At the HSE06 ΔSCF on r2SCAN geometries level, a Zn atom (with a share of the trapped electrons; neighbours O at 2.02, 2.08 and 2.10 Å; nearest metal Zn at 2.43 Å; 1.63 Å from the defect) at an O vacancy (charge 0; the missing O was bonded to 1 In, 1 Ga and 2 Zn; nearest metals Zn at 1.6 Å, Zn at 1.6 Å, In at 2.0 Å, Ga at 2.3 Å and Zn at 3.3 Å) in amorphous phase of In-Ga-Zn-O with 2:1:3 cation stoichiometry (remark: not checked against measurements; a learned potential made the glass) shows a core-level Zn 2p binding-energy shift (relative to its element's mean in the defect-free film) of -0.05 eV.
According to LAK ΔSCF on r2SCAN geometries, a metal with a share of the trapped electrons at an O vacancy holding one H (charge -1; with two electrons trapped on metals) in InGaZnO4 quenched into the amorphous state at 3 K ps⁻¹ (remark: not checked against measurements; a learned potential made the glass; without the cell's charged background, about 0.2 eV higher per unit of positive charge; most sites may ionize in a larger cell; most sites are probably less stable than at charge +1) has a core-level Zn 2p binding-energy shift (relative to its element's mean in the defect-free film, mean over 9 sites where that is Zn) of -0.14 eV, a core-level Zn 2p binding-energy shift (relative to its element's mean in the defect-free film, lowest of 9 sites where that is Zn) of -0.48 eV and a core-level Zn 2p binding-energy shift (relative to its element's mean in the defect-free film, highest of 9 sites where that is Zn) of 0.06 eV.
According to LAK ΔSCF on r2SCAN geometries, a Zn atom (neighbours O at 1.88, 1.89 and 2.02 Å; nearest metal Zn at 2.97 Å; 2.39 Å from the defect) at an O vacancy (charge +2; the missing O was bonded to 2 In and 2 Zn; nearest metals Zn at 2.4 Å, In at 2.6 Å, Zn at 2.6 Å, In at 2.7 Å and In at 3.3 Å) in amorphous phase of In-Ga-Zn-O with 5:1:3 cation stoichiometry (remark: not checked against measurements; a learned potential made the glass; includes a lasting rearrangement of the glass; without the cell's charged background, about 0.2 eV higher per unit of positive charge) has a core-level Zn 2p binding-energy shift (relative to its element's mean in the defect-free film) of 0.96 eV.
At the HSE06 ΔSCF on r2SCAN geometries level, a Zn atom (with a share of the trapped electrons; neighbours O at 1.93, 2.01 and 2.09 Å; nearest metal In at 2.62 Å; 4.12 Å from the defect) at interstitial H (charge -1; as a hydroxyl; nearest metals Ga at 2.4 Å, In at 2.5 Å, Ga at 2.5 Å, Zn at 2.6 Å and Zn at 2.6 Å) in amorphous In-Ga-Zn oxide (In:Ga:Zn = 5:1:6) (remark: not checked against measurements; a learned potential made the glass; it may ionize in a larger cell; metals trap two of the electrons, and in HSE06 such forms are almost never as stable as charge +1; includes a lasting rearrangement of the glass; without the cell's charged background, about 0.2 eV higher per unit of positive charge) shows a core-level Zn 2p binding-energy shift (relative to its element's mean in the defect-free film) of -0.43 eV.